Simulation summary

Task: estimate the r²SCAN+rVV10 result for C9H10N2O4S (space group P21).
Answer: energy above the ground-state hull 226 meV/atom, cohesive energy 4.83 eV atom⁻¹ and ρ_calc 1.65 g/cm3

Q: What does r²SCAN give for rhombohedral rubidium thallium aluminum fluoride RbTl₂AlF₆ (space group R3̄m)?
A: The ΔH_f is -3.0 eV atom⁻¹.

Q: What does r²SCAN give for KTl2ReF8 (space group P2/m)?
A: The ΔH_f is -2.3 eV atom⁻¹.

Task: estimate the r²SCAN result for Mg3Pd2PtZn3 (space group P-62m).
Answer: ε′(633 nm) -8.4 and imaginary part of the dielectric constant at a wavelength of 633 nm 9.2